Calculated properties

transition-state theory on HSE06-D3(BJ)//r²SCAN+rVV10 with a CCSD(T) cluster correction predicts that the etch step (*O)3Si(NH2) + HF(g) + H2O(g) → (*O)2SiF(NH2) + *OH + H2O(g) (HF breaking the Si-O back bond, with H2O as the proton's relay) on α-cristobalite SiO2(101) with 4.9 NH2 per nm² (1.63 nm² cell) (remark: r2SCAN+rVV10 missed its lab check on barriers; a lower path may exist; the products lie above the transition state; the surface is metastable, as it has a lower form) has a log10 of the elementary-step rate constant in s⁻¹ from the adsorbed state at T = 25 °C of -15.0, a log10 of the elementary-step rate constant in s⁻¹ from the adsorbed state at T = 250 °C of -3.6 and a log10 of the elementary-step rate constant in s⁻¹ from the adsorbed state at T = 600 °C of 2.5.